When Ir₅Cu (P4/mmm, No. 123) is calculated with PBEsol, the elastic stiffness coefficient c33 is 442.7 GPa, the elastic stiffness coefficient c44 is 209.3 GPa, the Voigt-Reuss-Hill Poisson ratio ν_VRH is 0.263, the longitudinal wave speed c_L in a polycrystal is 5.286 km s⁻¹, the isotropic aggregate V_S is 2.999 km s⁻¹ and the Debye temperature Θ_D from the average sound velocity is 414.9 K. We ran PET-OMat-S (machine-learned potential) on Pb₂Sn₂HgS₅ (Cm, No. 8) and found that its atomic volume is 26.5 Å³ per atom. When C₅H₅BrClN (Pca2₁, No. 29) (at 0.5 GPa) is calculated with HISS, the computed minimum direct band gap is 4.581 eV. When VRuCoAl (P4mm, No. 99) is calculated with r2SCAN, the theoretical density is 7.850 g/cm3, the mean NN distance is 2.513 Å, the a is 2.954 Å, the lattice constant c is 5.767 Å and the ⟨d⟩ from the Al site to its 14 NNs is 2.718 Å.